Calculated properties

Q: What does DFT-r2SCAN give for LaPtP (P63/mmc)?
A: The electron-phonon resistivity at 300 K is 41.7 μΩ-cm.

Q: What does DFT-r2SCAN give for SrIr2GeSi (I4mm)?
A: The electron-phonon resistivity at 300 K is 16.8 μΩ-cm.

Task: estimate the DFT-r2SCAN result for ZrZnGa2 (P4/mmm).
Answer: electron-phonon resistivity at 300 K 7.7 μΩ-cm

Q: What does DFT-r2SCAN give for KAu2 (Fd-3m)?
A: The electron-phonon resistivity at 300 K is 23.4 μΩ-cm.

Q: What does DFT-r2SCAN give for B1 Pt3 Sm1 (P4mm)?
A: The electron-phonon resistivity at 300 K is 8.7 μΩ-cm.

Q: What does DFT-PBEsol give for Be3 Ni2 Y1 (P6/mmm)?
A: The electron-phonon resistivity at 300 K is 15.7 μΩ-cm.

Q: What does DFT-PBEsol give for Pt1 Te1 Th1 (P4/nmm)?
A: The electron-phonon resistivity at 300 K is 26.6 μΩ-cm.

Task: estimate the DFT-r2SCAN result for FeB-type YCu.
Answer: electron-phonon resistivity at 300 K 44.6 μΩ-cm

Task: estimate the DFT-r2SCAN result for Ca1 Cu2 Pd1 Zn2 (Amm2).
Answer: electron-phonon resistivity at 300 K 10.4 μΩ-cm

Q: What does DFT-r2SCAN give for ScSbTe (P4/nmm)?
A: The electron-phonon resistivity at 300 K is 22.3 μΩ-cm.

Task: estimate the DFT-r2SCAN result for Al3 Ba1 Si1 (I4mm).
Answer: electron-phonon resistivity at 300 K 26.7 μΩ-cm

Q: What does DFT-r2SCAN give for Pd2CuZn (Fm-3m)?
A: The electron-phonon resistivity at 300 K is 2.7 μΩ-cm.